First-principles data

Calculations on Ga3In2 (R-3m) with WC yield a calculated band gap of 0.0 eV. With WC, we obtain for Pd2Si5GeP4 (#1) (-4.5% strain along the [010] axis, no transverse cell relaxation) (remark: doubtful: the gap is so narrow that the bands may be crossed or inverted) a calculated band gap of 0.1 eV. Calculations on C14H14N4O6 (#2) (external pressure of 1.5 GPa) with evGW@r2SCAN yield a calculated band gap of 5.3 eV. With PBEsol0, we obtain for HfZrSnSe6 (P312) a calculated band gap of 1.1 eV. Calculations on In4Al3P6Sb (#160) with vdW-DF2 yield a calculated band gap of 0.0 eV. Calculations on TaS2 (#166) (+2% strain along the [0001] axis, no transverse cell relaxation) with r2SCAN+D3(BJ) yield a calculated band gap of 0.0 eV. Calculations on GaAl4N2P3 (R3m) (+1.6% biaxial strain in the (10-10) plane) with r²SCAN yield a calculated band gap of 0.0 eV. Calculations on C16H22N2O4S (#1) (external pressure of 2 GPa) with HISS yield a calculated band gap of 2.4 eV. Calculations on Ti2Nb4Mo8AlAg (C2/m) (+1.6% uniaxial strain along [100]) with r²SCAN yield a calculated band gap of 0.0 eV. Calculations on half-Heusler ErNiSb (F-43m) with HSEsol (remark: doubtful) yield a calculated band gap of 0.3 eV. With optB88-vdW, we obtain for TaHf2SSe5 (Cm) a calculated band gap of 0.0 eV. Calculations on ZnSnSCl2 (Cmcm) (+1.6% uniaxial strain along [001], other dimensions held) with HSE06 yield a calculated band gap of 3.1 eV. Calculations on CdZn4SeTe4 (Cm) (+3.6% shear strain between [0001] and [1-100]) with HSE06@PBE yield a calculated band gap of 1.1 eV. With HSE06, we obtain for Li2UO4 (#139) a calculated band gap of 4.1 eV. With r2SCAN+D3(BJ), we obtain for NbAl8 (#139) a calculated band gap of 0.0 eV. Calculations on Ag8Co (I4/mmm) with HSE12 (remark: not the ground state) yield a calculated band gap of 0.0 eV. With LDA, we obtain for Na2TlNbO4 (I-42m) (-1% biaxial strain in the (110) plane) a calculated band gap of 3.4 eV. Calculations on TaTi5Fe4Cu2 (I4/mmm) with PBEsol+DMFT yield a calculated band gap of 0.0 eV. Calculations on C12H14N2O2Te4 (P21/c) with LDA yield a calculated band gap of 0.6 eV. Calculations on Ni4In3Sn2Sb (#156) (-3.6% biaxial strain parallel to (0001), zero out-of-plane strain) with PBEsol yield a calculated band gap of 0.0 eV. With r²SCAN, we obtain for TaNb2W3Al2 (C2) a calculated band gap of 0.0 eV. Calculations on LaCu3O4 (#223) (external pressure of 8 GPa) with WC yield a calculated band gap of 0.0 eV. With HSE03, we obtain for VZr3Se5Te3 (#156) (same cell size and shape as VPt3Se5Te3) a calculated band gap of 0.0 eV. Calculations on LiBSe2 (I-42d) (-0.5% uniaxial strain along [001]) with LDA yield a calculated band gap of 1.7 eV. Calculations on C2N2Se (Cmce) with HSE06+D3 yield a calculated band gap of 5.0 eV. Calculations on FeCo4Mn (#191) with HSE06 yield a calculated band gap of 0.0 eV. Calculations on YIn3C3 (P63/mmc) with evGW0@r2SCAN yield a calculated band gap of 1.0 eV. With r²SCAN, we obtain for CaMgSb (#139) (-3% strain along the [001] axis, no transverse cell relaxation) a calculated band gap of 0.0 eV. With HSE06, we obtain for CoPdAs (P4/nmm) (on the lattice of CoCuAs) a calculated band gap of 0.0 eV. Calculations on SrNiRuGe2 (#119) (-1.6% isotropic strain within the (100) plane) with vdW-DF-cx yield a calculated band gap of 0.0 eV. Calculations on MgCu4P2 (R-3m) (-1% uniaxial strain along [11-20]) with r²SCAN yield a calculated band gap of 0.0 eV. Calculations on Ba2Ag2Zn4GaPb (#5) (under uniaxial strain of -0.8% in the [010] direction) with r²SCAN yield a calculated band gap of 0.0 eV.